Computed values

optB88-vdW//rev-vdW-DF2 predicts that TiCl4 adsorbed on the CH3CH(CH2)CH3-precovered Al-terminated Al3Ti(110) surface (3.6 CH3CH(CH2)CH3/nm²) (surface cell area 1.4 nm²) (remark: a rough estimate, and no saddle) has an energy barrier for the molecule to penetrate the adlayer, relative to the gas phase of 0.27 eV.